Within DFT-r2SCAN, CuNb2O6 (Pbcn) is found to have a mean linear thermal expansion (1000 K) of 7.7 ppm/K and a mean linear thermal expansion (1300 K) of 7.7 ppm/K. Within DFT-r2SCAN, hexagonal Zr5Ir3 (P6_3/mcm) is found to have a mean linear thermal expansion (100 K) of 8.4 ppm/K, a mean linear thermal expansion (200 K) of 10.2 ppm/K, a mean linear thermal expansion (300 K) of 10.7 ppm/K, a mean linear thermal expansion (400 K) of 10.9 ppm/K, a mean linear thermal expansion (500 K) of 11.1 ppm/K and a mean linear thermal expansion (700 K) of 11.3 ppm/K. chalcopyrite ZnSnP2 (I-42d) was studied in DFT-r2SCAN, where its mean linear thermal expansion (1000 K) equals 7.2 ppm/K and its mean linear thermal expansion (1300 K) equals 7.3 ppm/K. L12 FePt3 was studied in DFT-r2SCAN, where its mean linear thermal expansion (1000 K) equals 10.4 ppm/K and its mean linear thermal expansion (1300 K) equals 10.5 ppm/K. hexagonal close-packed Ru was studied in DFT-r2SCAN, where its mean linear thermal expansion (1000 K) equals 6.9 ppm/K and its mean linear thermal expansion (1300 K) equals 7.0 ppm/K. Experimentally, TiB2 (P6/mmm) has a linear thermal expansion coefficient of 7.8 10⁻⁶/K. Within DFT-r2SCAN, AlB2-type TiB2 is found to have a mean linear thermal expansion (100 K) of 0.9 ppm/K, a mean linear thermal expansion (200 K) of 3.3 ppm/K, a mean linear thermal expansion (300 K) of 5.0 ppm/K, a mean linear thermal expansion (400 K) of 6.1 ppm/K, a mean linear thermal expansion (500 K) of 6.8 ppm/K and a mean linear thermal expansion (700 K) of 7.5 ppm/K. BaZnGe (P63/mmc) was studied in DFT-r2SCAN, where its mean linear thermal expansion (100 K) equals 12.0 ppm/K, its mean linear thermal expansion (200 K) equals 14.4 ppm/K, its mean linear thermal expansion (300 K) equals 15.0 ppm/K, its mean linear thermal expansion (400 K) equals 15.2 ppm/K, its mean linear thermal expansion (500 K) equals 15.3 ppm/K and its mean linear thermal expansion (700 K) equals 15.4 ppm/K. Measurements on Cr5B3 (I4/mcm) find a linear thermal expansion coefficient of 13.7 10⁻⁶/K (300 to 1300 K). Within DFT-r2SCAN, tetragonal Cr5B3 (I4/mcm) is found to have a mean linear thermal expansion (100 K) of 1.8 ppm/K, a mean linear thermal expansion (200 K) of 4.6 ppm/K, a mean linear thermal expansion (300 K) of 6.0 ppm/K, a mean linear thermal expansion (400 K) of 6.8 ppm/K, a mean linear thermal expansion (500 K) of 7.2 ppm/K and a mean linear thermal expansion (700 K) of 7.7 ppm/K. Within DFT-r2SCAN, orthorhombic CaNiGe2 (Cmcm) is found to have a mean linear thermal expansion (100 K) of 9.1 ppm/K, a mean linear thermal expansion (200 K) of 13.0 ppm/K, a mean linear thermal expansion (300 K) of 14.0 ppm/K, a mean linear thermal expansion (400 K) of 14.4 ppm/K, a mean linear thermal expansion (500 K) of 14.7 ppm/K and a mean linear thermal expansion (700 K) of 14.9 ppm/K. Within r2SCAN+rVV10, 3R-MoSeS (R3m) is found to have a mean linear thermal expansion (100 K) of 4.8 ppm/K, a mean linear thermal expansion (200 K) of 6.9 ppm/K, a mean linear thermal expansion (300 K) of 7.7 ppm/K, a mean linear thermal expansion (400 K) of 8.0 ppm/K, a mean linear thermal expansion (500 K) of 8.1 ppm/K and a mean linear thermal expansion (700 K) of 8.3 ppm/K. Within DFT-r2SCAN, SrBiO3 (P21/c) is found to have a mean linear thermal expansion (100 K) of 6.3 ppm/K, a mean linear thermal expansion (200 K) of 9.6 ppm/K, a mean linear thermal expansion (300 K) of 11.0 ppm/K, a mean linear thermal expansion (400 K) of 11.6 ppm/K, a mean linear thermal expansion (500 K) of 11.9 ppm/K and a mean linear thermal expansion (700 K) of 12.2 ppm/K. Within DFT-r2SCAN, tetragonal MgF2 is found to have a mean linear thermal expansion (1000 K) of 12.9 ppm/K.